Computed values

oxygen vacancy near the a-Al<sub>2</sub>O<sub>3</sub>/a-InGa<sub>3</sub>Zn<sub>2</sub>O<sub>8</sub> interface, z = 0.4 Å into amorphous Al<sub>2</sub>O<sub>3</sub>, with z = 0 at interface 2 by r2SCAN meta-GGA (remark: one site in one model; one charge is only metastable; a nearby site is lower; a lower state of another sort isn't counted; the same calculation in HSE06 missed its lab check) -> +1/0 CTL referenced to the VBM of amorphous InGa<sub>3</sub>Zn<sub>2</sub>O<sub>8</sub> 1.89 eV
Mg_Ga with added H near the a-HfO<sub>2</sub>/a-InGa<sub>3</sub>Zn<sub>2</sub>O<sub>8</sub> interface, z = 2.9 Å into amorphous InGa<sub>3</sub>Zn<sub>2</sub>O<sub>8</sub>, with z = 0 at interface 1 by HSE06 hybrid DFT (remark: one site in one model; a metastable level; this method missed its lab check) -> +2/+1 CTL referenced to the VBM of amorphous InGa<sub>3</sub>Zn<sub>2</sub>O<sub>8</sub> 1.38 eV, +1/0 CTL referenced to the VBM of amorphous InGa<sub>3</sub>Zn<sub>2</sub>O<sub>8</sub> 1.05 eV